First-principles data

Crystal	Symmetry	System	Theory	Remark	Result
amorphous In-Ga-Zn-O (In:Ga:Zn = 1:3:6)	-	O atom (bonded to 2 In, 1 Ga and 1 Zn at 1.85 to 2.32 Å), melt-quench model no. 1, without defects	r2SCAN meta-GGA	such values missed their lab check; a learned potential made the glass	C_Q(¹⁷O) 2.24 MHz; η (EFG) 0.89
bare Ru(0001)	-	reaction Hf(NO3)4 → HfN4O12* (with its ring open) at a full inhibitor layer of aniline (bound by aniline → C6H6N* + ½ H2; 1.9 per nm²), less one molecule per cell,, 1.57 nm² cell	optB88-vdW//r2SCAN+rVV10	not checked against measurements; other bonds change too	reaction energy to the adsorbed products, relative to the separated reactants -7.06 eV
α-quartz SiO2(0001) with 9.7 geminal silanols per nm²	-	surface O atom (bonded to H, and to C of the adsorbate; accepting an H bond from O, donating an H bond to O; 0.6 Å above the adsorbate-free surface's top heavy atom) beside reacted CH2 (turned into CH3O (with OH from the slab, on Si)), coverage 0.70 per nm²	r2SCAN+rVV10	other products may be lower	bond distance R(O–H) 0.97 Å; interatomic distance of the O-C bond (substrate to adsorbate) 1.43 Å; H···A contact length of the donated hydrogen bond (A = O) 1.88 Å; acceptor···H separation in the H bond accepted from O–H 1.61 Å
InGaZnO4	P2/m	Mg on Zn's site next to Zn on Ga's site, Ga and Zn ordered in rows, charge -1	r2SCAN meta-GGA	such values missed their lab check, which had only other elements	initial-state ΔBE(Zn 2p) vs. defect-free crystal (single atom at r = 1.6 Å from defect center) -0.53 eV; initial-state Ga 2p core-level binding-energy shift relative to the perfect crystal (single atom 2.8 Å from the defect center, lower value of the 2 inequivalent sites at that distance) -0.61 eV; initial-state Ga 2p core-level binding energy shift relative to the pristine crystal for an atom 2.8 Å from the defect center (higher value of 2 inequivalent site types at that distance) -0.40 eV; initial-state Zn 2p core-level binding-energy shift relative to the perfect crystal (single atom 2.8 Å from the defect center, lower value of the 2 inequivalent sites at that distance) -0.54 eV; initial-state Zn 2p core-level binding energy shift relative to the pristine crystal for an atom 2.8 Å from the defect center (higher value of 2 inequivalent site types at that distance) -0.36 eV; initial-state ΔBE(Zn 2p) vs. defect-free crystal (single atom at r = 3.7 Å from defect center) -0.38 eV